Simulation summary

tetragonal Co8Al7 (space group P4/m, no. 83), (123)-oriented surface by PET-MAD, on structures that it relaxed and DFT didn't (remark: on (123), next to Co) -> MLIP activation barrier Ea for N2 dissociation from the gas phase at MLIP-optimized geometries 0.60 eV, energy barrier for N2(ads) dissociation from a machine learning force field (MLFF), with structures optimised by the same model 1.16 eV, transition-state energy for N2 dissociation (MLIP energies and geometries) 0.60 eV, machine-learned force field (MLFF) energy of side-by-side N2 dissociation products at MLFF-optimized geometries -2.34 eV
orthorhombic YMo4Ge2 (space group Pnnm, no. 58), (110)-oriented surface by PET-MAD, on structures that it relaxed and DFT didn't (remark: on the Mo side of (110), with the saddle 0.52 eV below the gas) -> MLIP activation barrier Ea for N2 dissociation from the gas phase at MLIP-optimized geometries 0.00 eV
Mn2RuIr3 (space group P4/mmm), (103) surface by PET-MAD, on structures that it relaxed and DFT didn't (remark: on (103), with the saddle 0.18 eV below the gas) -> MLIP activation barrier Ea for N2 dissociation from the gas phase at MLIP-optimized geometries 0.00 eV
orthorhombic EuCo5P3 (space group Cmcm, no. 63), (001)-oriented surface by PET-MAD, on structures that it relaxed and DFT didn't (remark: on (001), next to Co and Eu) -> MLIP activation barrier Ea for N2 dissociation from the gas phase at MLIP-optimized geometries 1.18 eV, energy barrier for N2(ads) dissociation from a machine learning force field (MLFF), with structures optimised by the same model 2.24 eV, transition-state energy for N2 dissociation (MLIP energies and geometries) 1.18 eV